At the PBE+D3(BJ) level, the tin titanium iodide SnTiI<sub>8</sub> (P2, No. 3) shows a ΔE<sub>f</sub> of -0.86 eV atom⁻¹. At the Stillinger-Weber (force field) level, Zn<sub>5</sub>HgSe<sub>5</sub>Te (P3m1, No. 156) shows a compression modulus of 70 GPa.